trigonal CoPtNi2Si5 (P3m1), (11-20)-oriented surface, 3.7 Å thick film by HSE06 -> density of states within about 0.2 eV of the Fermi energy 0.200 states/eV per atom, spin polarisation in the vicinity of the Fermi level 25.58 %, largest local spin magnetic moment μ_spin 1.792 μ_B
orthorhombic Nb5Ru6Pd (Immm), (001)-oriented surface, 6.4 Å thick film by HSE06 -> density of states within about 0.2 eV of the Fermi energy 0.629 states/eV per atom
tetragonal MnAl3 (P42/mnm), (100)-oriented surface, 9.3 Å thick film by PBEsol -> density of states within about 0.2 eV of the Fermi energy 0.527 states/eV per atom, spin polarisation in the vicinity of the Fermi level -2.96 %, largest local spin magnetic moment μ_spin 2.576 μ_B
hexagonal Y3Rh2PdIn3 (P-62m), (10-10)-oriented surface, 19.4 Å thick film by SCAN+rVV10 -> density of states within about 0.2 eV of the Fermi energy 0.671 states/eV per atom
monoclinic La3PdZn (C2/m), (110)-oriented surface, 10.4 Å thick film by PBEsol -> density of states within about 0.2 eV of the Fermi energy 1.023 states/eV per atom
tetragonal AgCu5Zn4 (P4/mmm), (110)-oriented surface, 8.3 Å thick film by r²SCAN+rVV10 (remark: doubtful: the cells may differ in a second way, such as a distortion that only some of them made, so their differences needn't come from the stated change) -> density of states within about 0.2 eV of the Fermi energy 0.329 states/eV per atom
RhCoZnAl (F-43m) by PBEsol+SOC -> density of states within about 0.2 eV of the Fermi energy 0.478 states/eV per atom
hexagonal Nb4NiInC2 (P-6m2) by BLYP -> density of states within about 0.2 eV of the Fermi energy 0.531 states/eV per atom
hexagonal YScIr (P-62m) by vdW-DF-C09 -> density of states within about 0.2 eV of the Fermi energy 1.248 states/eV per atom
Pt3Au2Cu4 (C2/m) by HSE12s+SOC -> density of states within about 0.2 eV of the Fermi energy 0.259 states/eV per atom
YCuPb, (10-10) film, about 8 Å thick, with Ag for the outermost Cu by r²SCAN -> density of states within about 0.2 eV of the Fermi energy 0.564 states/eV per atom
monoclinic Ti3Pd7 (C2/m), (100)-oriented surface, 20.6 Å thick film by r²SCAN (remark: doubtful: the average over energy may be far from the value at the Fermi level itself, and can even change the other way) -> density of states within about 0.2 eV of the Fermi energy 0.702 states/eV per atom
tetragonal V7Pt (I4/mmm), (100)-oriented surface, 10.5 Å thick film by HSE06 -> density of states within about 0.2 eV of the Fermi energy 0.600 states/eV per atom
tetragonal PuOI (P4/nmm), 2D sheet, 2L by rev-vdW-DF2+SOC (remark: doubtful) -> density of states within about 0.2 eV of the Fermi energy 1.680 states/eV per atom
Mg3HfNi4 (P4/mmm), (110) surface, 10.9 Å film by PBEsol -> density of states within about 0.2 eV of the Fermi energy 0.613 states/eV per atom
rhombohedral Ti2GaN (R3m), (11-20)-oriented surface, 8.9 Å thick film by r²SCAN -> density of states within about 0.2 eV of the Fermi energy 0.574 states/eV per atom